{"compound": "scission of surface-bound MoO(C6H6) into surface-bound MoO and C6H6 on Mo(111)", "method": "rev-vdW-DF2", "remark": "this method missed its lab check; no saddle, as the path falls straight to the products", "maximum energy along the proposed reaction path, relative to the adsorbed reactant [eV]": 0.68}
{"compound": "rearranged form of fluorinated wurtzite ZnO(10-10), with F, after replacing 1.5 O per nm² by 2 F each", "system": "reaction O(surface) + F2(g) → 2 F(surface) + 1/2 O2(g), 1.34 nm² cell", "method": "HSE06//r2SCAN+rVV10", "remark": "not checked against measurements; a rebuilt layer, which a real surface needn't reach", "average ΔE of reaction over the coverage range from zero to the present coverage [eV]": -4.58}
{"compound": "low-density amorphous structure of InGaZnO4 at 5.53 grams per cubic centimetre", "system": "In atom (bonded to 5 O; 3.37 Å from the defect) at an O vacancy holding one H (charge +1; as H on metal; the missing O was bonded to 1 In and 2 Ga; nearest metals Ga at 1.8 Å, Ga at 1.8 Å, In at 2.2 Å, Zn at 3.4 Å and In at 3.4 Å)", "method": "r2SCAN", "remark": "such values missed their lab check, which had only other elements; a learned potential made the glass", "nuclear quadrupole interaction constant C_Q(¹¹⁵In) [MHz]": 288, "EFG asymmetry parameter η": 0.74}
{"compound": "the gas-phase dissociation BCl2(NCO) → BCl(NCO) + Cl", "method": "r2SCAN-D4//ωB97X-D3(BJ)", "remark": "not checked against measurements", "0 K bond dissociation energy [eV]": 4.93}